{"formula": "hydroxylated monoclinic ZrO2(-111), with 4.5 bridging OH per nm²", "case": "surface Zr atom (bonded to 6 O, and to N of the adsorbate; 1.5 Å below the adsorbate-free surface's top heavy atom; one of 2 alike) beside intact adsorbed Sn(NMe2)4, coverage 0.75 per nm²", "xc": "PBEsol ΔSCF on r2SCAN+rVV10 geometries", "remark": "its lab check passed, but had no case like this; a bond of the surface opens; less sure, as electrons probably drifted into a level that the hole pulls down; less sure for a transition metal in a compound", "EB(Zr 3d5/2) − EB(substrate Zr 3d5/2) [eV]": -0.09}